{"formula": "a-InGaZnO4 at a low density of 5.53 g/cm³", "case": "Ga atom (bonded to 5 O at 1.84 to 2.27 Å), melt-quench model no. 1, without defects", "xc": "r2SCAN with semicore states", "remark": "such values missed their lab check; a learned potential made the glass", "nuclear quadrupole coupling constant C_Q of ⁷¹Ga [MHz]": -22.6}
{"formula": "Ga2O3 in the amorphous phase", "case": "Ga atom (bonded to 5 O; 3.44 Å from the defect) at interstitial H (charge -1; as H on metal; nearest metals Ga at 1.5 Å, Ga at 2.9 Å, Ga at 2.9 Å, Ga at 3.0 Å and Ga at 3.0 Å)", "xc": "r²SCAN", "remark": "such values missed their lab check; a learned potential made the glass; usually not the lowest form at this charge; includes a lasting rearrangement of the glass", "nuclear quadrupole coupling constant C_Q of ⁷¹Ga [MHz]": -23.8, "η (EFG)": 0.22}
{"formula": "amorphous In-Ga-Zn oxide (In:Ga:Zn = 2:1:2)", "case": "Ga atom (bonded to 4 O; to 5 O without the defect; 3.83 Å from the defect) at interstitial H (charge -1; as a hydroxyl; nearest metals Zn at 2.3 Å, In at 2.5 Å, Zn at 2.5 Å, In at 2.6 Å and Ga at 2.7 Å)", "xc": "HSE06 on r2SCAN geometries", "remark": "such values missed their lab check; a learned potential made the glass; it may ionize in a larger cell; metals trap two of the electrons, and in HSE06 such forms are almost never as stable as charge +1; includes a lasting rearrangement of the glass", "nuclear quadrupole coupling constant C_Q of ⁷¹Ga [MHz]": 19.5}
{"formula": "amorphous InGaZnO_x (In/Ga/Zn molar ratio 1/3/6)", "case": "Ga atom (bonded to 5 O; 2.79 Å from the defect) at interstitial H (charge -1; as a hydroxyl; nearest metals Zn at 2.5 Å, Zn at 2.6 Å, Zn at 2.7 Å, Ga at 2.8 Å and Ga at 2.8 Å)", "xc": "LAK on r2SCAN geometries", "remark": "such values missed their lab check; a learned potential made the glass; metals trap two of the electrons, and in HSE06 such forms are almost never as stable as charge +1", "nuclear quadrupole coupling constant C_Q of ⁷¹Ga [MHz]": -13.4}
{"formula": "amorphous In-Ga oxide (In:Ga = 3:1)", "case": "Ga atom (neighbours O at 1.94, 1.95, 1.95 and 1.98 Å; H at 1.66 Å; nearest metal In at 2.96 Å; 1.66 Å from the defect) at an O vacancy holding two H (charge 0; as two H on metals; the missing O was bonded to 2 In and 2 Ga; nearest metals Ga at 2.1 Å, In at 2.1 Å, Ga at 2.2 Å, In at 2.5 Å and Ga at 3.3 Å)", "xc": "LAK on r2SCAN geometries", "remark": "such values missed their lab check; a learned potential made the glass", "nuclear quadrupole coupling constant C_Q of ⁷¹Ga [MHz]": 22.7, "η (EFG)": 0.34}
{"formula": "non-crystalline Ga-Zn oxide of metal composition Ga:Zn = 2:1", "case": "Ga atom (bonded to 4 O at 1.82 to 1.98 Å), melt-quench model no. 2, without defects", "xc": "HSE06 on r2SCAN geometries", "remark": "such values missed their lab check; a learned potential made the glass", "nuclear quadrupole coupling constant C_Q of ⁷¹Ga [MHz]": 27.6}
{"formula": "amorphous InGaZnO_x (In/Ga/Zn molar ratio 1/2/1)", "case": "Ga atom (bonded to 5 O; to 4 O without the defect; 2.85 Å from the defect) at an O vacancy holding one H (charge +1; as H on metal; the missing O was bonded to 1 In and 2 Ga; nearest metals Ga at 1.9 Å, In at 2.0 Å, Ga at 2.9 Å, In at 3.1 Å and Zn at 3.3 Å)", "xc": "r²SCAN", "remark": "such values missed their lab check; a learned potential made the glass; includes a lasting rearrangement of the glass", "nuclear quadrupole coupling constant C_Q of ⁷¹Ga [MHz]": 19.6, "η (EFG)": 0.66}
{"formula": "amorphous InGaZnO_x (In/Ga/Zn molar ratio 1/3/2)", "case": "Ga atom (bonded to 4 O; 3.58 Å from the defect) at an O vacancy holding one H (charge -1; as H on metal; the missing O was bonded to 2 In and 1 Ga; nearest metals In at 1.4 Å, In at 1.8 Å, Ga at 2.3 Å, Zn at 3.4 Å and Zn at 3.4 Å)", "xc": "LAK on r2SCAN geometries", "remark": "such values missed their lab check; a learned potential made the glass; metals trap two of the electrons, and in HSE06 such forms are almost never as stable as charge +1; the sign means little, as η is near 1", "nuclear quadrupole coupling constant C_Q of ⁷¹Ga [MHz]": 14.0}
{"formula": "amorphous Ga-Zn oxide (Ga:Zn = 1:2)", "case": "Ga atom (bonded to 4 O; 3.03 Å from the defect) at an O vacancy (charge +2; the missing O was bonded to 4 Zn; nearest metals Zn at 2.1 Å, Zn at 2.4 Å, Zn at 2.5 Å, Zn at 2.9 Å and Ga at 3.0 Å)", "xc": "HSE06 on r2SCAN geometries", "remark": "such values missed their lab check; a learned potential made the glass; includes a lasting rearrangement of the glass", "nuclear quadrupole coupling constant C_Q of ⁷¹Ga [MHz]": 8.1}
{"formula": "amorphous InGaZnO_x (In/Ga/Zn molar ratio 1/4/1)", "case": "Ga atom (neighbours O at 1.84, 1.85 and 1.85 Å; H at 1.54 Å; nearest metal Zn at 2.90 Å; 1.54 Å from the defect) at an O vacancy holding one H (charge -1; as H on metal; the missing O was bonded to 1 In and 2 Ga; nearest metals Ga at 1.5 Å, In at 1.6 Å, Ga at 2.3 Å, Ga at 3.3 Å and Zn at 3.6 Å)", "xc": "r²SCAN", "remark": "such values missed their lab check; a learned potential made the glass; metals trap two of the electrons, and in HSE06 such forms are almost never as stable as charge +1", "nuclear quadrupole coupling constant C_Q of ⁷¹Ga [MHz]": 23.7, "η (EFG)": 0.89}
{"formula": "non-crystalline In-Ga oxide of metal composition In:Ga = 2:1", "case": "Ga atom (bonded to 5 O; 3.05 Å from the defect) at interstitial H (charge -1; as a hydroxyl; nearest metals In at 2.4 Å, In at 2.6 Å, In at 2.7 Å, In at 2.8 Å and Ga at 3.1 Å)", "xc": "HSE06 on r2SCAN geometries", "remark": "such values missed their lab check; a learned potential made the glass; metals trap two of the electrons, and in HSE06 such forms are almost never as stable as charge +1", "nuclear quadrupole coupling constant C_Q of ⁷¹Ga [MHz]": 16.0}
{"formula": "amorphous In-Ga-Zn oxide (In:Ga:Zn = 1:1:4)", "case": "Ga atom (bonded to 4 O; 3.13 Å from the defect) at an O vacancy holding one H (charge -1; as H on metal; the missing O was bonded to 1 In, 1 Ga and 2 Zn; nearest metals Zn at 1.6 Å, In at 1.6 Å, Zn at 2.1 Å, Zn at 2.4 Å and Ga at 2.9 Å)", "xc": "HSE06 on r2SCAN geometries", "remark": "such values missed their lab check; a learned potential made the glass; it may ionize in a larger cell; metals trap two of the electrons, and in HSE06 such forms are almost never as stable as charge +1", "nuclear quadrupole coupling constant C_Q of ⁷¹Ga [MHz]": 8.0}
{"formula": "non-crystalline Ga-Zn oxide of metal composition Ga:Zn = 1:1", "case": "Ga atom (bonded to 4 O at 1.83 to 1.88 Å), melt-quench model no. 1, without defects", "xc": "LAK on r2SCAN geometries", "remark": "such values missed their lab check; a learned potential made the glass", "nuclear quadrupole coupling constant C_Q of ⁷¹Ga [MHz]": 20.4}
{"formula": "amorphous In-Ga-Zn oxide (In:Ga:Zn = 4:2:3)", "case": "Ga atom (bonded to 4 O; 3.76 Å from the defect) at an O vacancy holding one H (charge +1; as H on metal; the missing O was bonded to 2 In and 2 Zn; nearest metals In at 2.0 Å, Zn at 2.2 Å, In at 2.3 Å, Zn at 2.6 Å and In at 3.4 Å)", "xc": "HSE06 on r2SCAN geometries", "remark": "such values missed their lab check; a learned potential made the glass", "nuclear quadrupole coupling constant C_Q of ⁷¹Ga [MHz]": 17.8}
{"formula": "amorphous In-Ga oxide (In:Ga = 1:5)", "case": "Ga atom (bonded to 4 O; 3.86 Å from the defect) at an O vacancy (charge +2; the missing O was bonded to 3 Ga; nearest metals Ga at 2.0 Å, Ga at 2.2 Å, Ga at 2.3 Å, Ga at 3.2 Å and Ga at 3.9 Å)", "xc": "LAK on r2SCAN geometries", "remark": "such values missed their lab check; a learned potential made the glass", "nuclear quadrupole coupling constant C_Q of ⁷¹Ga [MHz]": -18.3}
{"formula": "non-crystalline Ga-Zn oxide of metal composition Ga:Zn = 5:1", "case": "Ga atom (neighbours O at 1.88, 1.91, 2.04 and 2.07 Å; H at 1.59 Å; nearest metal Ga at 2.90 Å; 1.58 Å from the defect) at an O vacancy holding one H (charge -1; as H on metal; the missing O was bonded to 3 Ga; nearest metals Ga at 1.5 Å, Ga at 1.7 Å, Ga at 1.9 Å, Ga at 3.3 Å and Ga at 3.5 Å)", "xc": "LAK on r2SCAN geometries", "remark": "such values missed their lab check; a learned potential made the glass; metals trap two of the electrons, and in HSE06 such forms are almost never as stable as charge +1", "nuclear quadrupole coupling constant C_Q of ⁷¹Ga [MHz]": -23.3, "η (EFG)": 0.69}
{"formula": "amorphous In-Ga-Zn oxide (In:Ga:Zn = 2:3:1)", "case": "Ga atom (bonded to 5 O at 1.85 to 2.19 Å), defect-free, quenched sample 2", "xc": "r2SCAN with semicore states", "remark": "such values missed their lab check; a learned potential made the glass", "nuclear quadrupole coupling constant C_Q of ⁷¹Ga [MHz]": 8.2}
{"formula": "amorphous InGaZnO_x (In/Ga/Zn molar ratio 2/2/1)", "case": "Ga atom (bonded to 3 O; to 4 O without the defect; 3.10 Å from the defect) at interstitial H (charge -1; as a hydroxyl; nearest metals Zn at 2.5 Å, In at 2.7 Å, Zn at 2.7 Å, In at 3.0 Å and Ga at 3.1 Å)", "xc": "HSE06 on r2SCAN geometries", "remark": "such values missed their lab check; a learned potential made the glass; metals trap two of the electrons, and in HSE06 such forms are almost never as stable as charge +1", "nuclear quadrupole coupling constant C_Q of ⁷¹Ga [MHz]": 20.1}